Calculated properties

| Formula | Space group | Case | Functional | Remark | Calculated band gap [eV] |
|---|---|---|---|---|---|
| AuNiS2 | C2/c | - | HSE06 | - | 0.00 |
| CaZn3Se3Te | R3m | - | HSE06 | - | 1.74 |
| Al8SiCN4S2 | Amm2 | uniaxial strain ∥ [100]: -4.5%, transverse dimensions constant | HSE06 | - | 0.00 |
| MoRuCo | P6_3/mmc | same cell size and shape as TaRuCo | PBEsol | - | 0.00 |
| TaW3Ir2 | Cmmm | same cell size and shape as TaW3Cu2 | r2SCAN+rVV10 | - | 0.00 |
| SbSe2 | C2/m | - | PBEsol+D3(BJ) | - | 0.30 |
| Mn3Sn2 | Pnma | +1.8% shear strain between [100] and [010] | HSE06 | - | 0.00 |
| In4GaAs3Sb2 | Imm2 | biaxial ε∥ = +1.5%, (010) plane | r2SCAN | - | 0.00 |
| Sr2ZnPSb | Cmc2_1 | pressurized to 4 GPa | HSE12 | - | 0.98 |
| CaAuGa6 | P4/mmm | biaxial ε∥ = +1.5%, (001) plane | PBEsol | - | 0.00 |
| C2N2O6S2 | C2/c | pressurized to 1.5 GPa | HSE06+D3(BJ) | - | 5.34 |
| Ir2CoPtSi2 | P3m1 | - | HSE06 | - | 0.00 |
| CoRhCl6 | R-3 | at 12 GPa | PBEsol+DMFT | - | 0.49 |
| In2GeS | Pmm2 | - | r2SCAN | doubtful: the gap is so narrow that the bands may be crossed or inverted | 0.02 |
| TiNbMoCo | Imm2 | - | vdW-DF-cx | - | 0.00 |
| ReWCr10 | P-1 | biaxially strained by +3% in the (001) plane, cell otherwise fixed | BEEF-vdW | - | 0.00 |